Sc₃Cu₂Zn₃ (space group P6̄2m), on the lattice of Sc3Pd2Zn3 | r2SCAN | ⟨d_NN⟩ 2.724 Å | average Cu-site bond length (9 nearest neighbors) 2.724 Å
TaAuPtNi (space group I-4m2), on the lattice of TaIrPtNi | r2SCAN | ⟨d_NN⟩ 2.714 Å | average Au-site bond length (12 nearest neighbors) 2.726 Å
Hf₂MnAu (space group P4/mmm), on the lattice of Hf2MoAu | r2SCAN | ⟨d_NN⟩ 2.864 Å | average Mn-site bond length (8 nearest neighbors) 2.827 Å
monoclinic AgCNS, +1.5% shear strain between [010] and [100] | PBEsol | ⟨d_NN⟩ 1.524 Å | smallest first-neighbour distance of silver 2.098 Å | longest Ag–neighbour distance in the first coordination sphere 2.106 Å
TaHfSi (space group Fmmm), on the lattice of TaNbSi | r2SCAN | ⟨d_NN⟩ 2.612 Å | average Hf-site bond length (15 nearest neighbors) 3.024 Å
SnSi₅ (space group P3m1), +3% biaxial strain in the (0001) plane, other dimensions held | r2SCAN | ⟨d_NN⟩ 2.417 Å | smallest first-neighbour distance of silicon 2.361 Å | longest Si–neighbour distance in the first coordination sphere 2.626 Å
Ga₂AlTe₃ (space group C2/m), +2.4% uniaxial strain along [010], other dimensions held | r2SCAN+D3(BJ) | ⟨d_NN⟩ 2.558 Å | smallest first-neighbour distance of aluminum 2.465 Å | longest Al–neighbour distance in the first coordination sphere 2.670 Å
Pd₅Sn₇ (space group I4mm), -4.5% uniaxial strain along [100], other dimensions held | r2SCAN | ⟨d_NN⟩ 2.640 Å | smallest first-neighbour distance of palladium 2.536 Å | longest Pd–neighbour distance in the first coordination sphere 3.142 Å
TaNi₂B₂ (space group I4/mmm), on the lattice of HfNi2B2 | r2SCAN | ⟨d_NN⟩ 2.074 Å | average Ta-site bond length (16 nearest neighbors) 2.664 Å
MgZn₂SeTe₂ (space group P3m1), +3.6% uniaxial strain along [0001], other dimensions held | r2SCAN | ⟨d_NN⟩ 2.637 Å | smallest first-neighbour distance of tellurium 2.657 Å | longest Te–neighbour distance in the first coordination sphere 2.748 Å
TiHfSi2 (space group Pmc21), on the lattice of TiNbSi2 | r2SCAN | ⟨d_NN⟩ 2.484 Å | average Hf-site bond length (7 nearest neighbors) 2.642 Å
Sr₄ZnAl (space group P4/mmm), on the lattice of Ca4ZnAl | r2SCAN | ⟨d_NN⟩ 3.197 Å | mean radius of the first coordination shell around the strontium site 3.533 Å
K₂Li₂SeTe (space group P4mm), +2.4% uniaxial strain along [110], other dimensions held | r2SCAN | ⟨d_NN⟩ 2.967 Å | smallest first-neighbour distance of tellurium 2.834 Å | longest Te–neighbour distance in the first coordination sphere 2.834 Å
Re₅Ga (space group Cmmm), +3% biaxial strain in the (100) plane, other dimensions held | r2SCAN | ⟨d_NN⟩ 2.702 Å | smallest first-neighbour distance of rhenium 2.604 Å | longest Re–neighbour distance in the first coordination sphere 2.875 Å
Ti₂Zr₄N₃ (space group Cm), on the lattice of Ti2Nb4N3 | r2SCAN | ⟨d_NN⟩ 2.090 Å | average Zr-site bond length (3 nearest neighbors) 2.187 Å
Y₃Zn₂CdIn₆ (space group C2/m), +2% uniaxial strain along [010], other dimensions held | r2SCAN | ⟨d_NN⟩ 3.155 Å | smallest first-neighbour distance of yttrium 3.149 Å | longest Y–neighbour distance in the first coordination sphere 3.260 Å